Calculated properties

formula & system & theory & remark & result \\
\hline
isolated neutral Sr–W atom pair & lowest state found, V(r)/(Z_1Z_2e²/4πε_0r) & scalar-relativistic r²SCAN & not checked against measurements; lacks spin-orbit coupling, which matters here & screening function of the repulsive pair potential at 1.8 Å 0.000285; screening function of the repulsive pair potential at 2 Å 0.000137; screening function of the repulsive pair potential at 2.2 Å 5.37e-05; screening function of the repulsive pair potential at 2.4 Å 1.08e-05; screening function of the repulsive pair potential at 2.6 Å -2.9e-05; screening function of the repulsive pair potential at 2.8 Å -6e-05 \\
isolated neutral Mg–P atom pair & lowest state found, V(r)/(Z_1Z_2e²/4πε_0r) & scalar-relativistic r²SCAN & not checked against measurements & screening function of the repulsive pair potential at 0.125 Å 0.447; screening function of the repulsive pair potential at 0.15 Å 0.396; screening function of the repulsive pair potential at 0.2 Å 0.311; screening function of the repulsive pair potential at 0.25 Å 0.244; screening function of the repulsive pair potential at 0.3 Å 0.195; screening function of the repulsive pair potential at 0.35 Å 0.160 \\
isolated neutral Re–Pt atom pair & lowest state found, V(r)/(Z_1Z_2e²/4πε_0r) & scalar-relativistic r²SCAN & not checked against measurements & screening function of the repulsive pair potential at 0.45 Å 0.0411; screening function of the repulsive pair potential at 0.5 Å 0.0320; screening function of the repulsive pair potential at 0.6 Å 0.0195; screening function of the repulsive pair potential at 0.7 Å 0.0125; screening function of the repulsive pair potential at 0.8 Å 0.00816; screening function of the repulsive pair potential at 0.9 Å 0.00540 \\
isolated neutral Li–Ga atom pair & lowest state found, V(r)/(Z_1Z_2e²/4πε_0r) & scalar-relativistic r²SCAN & not checked against measurements & screening function of the repulsive pair potential at 0.7 Å 0.0394; screening function of the repulsive pair potential at 0.8 Å 0.0277; screening function of the repulsive pair potential at 0.9 Å 0.0199; screening function of the repulsive pair potential at 1 Å 0.0147; screening function of the repulsive pair potential at 1.1 Å 0.0110; screening function of the repulsive pair potential at 1.2 Å 0.00836 \\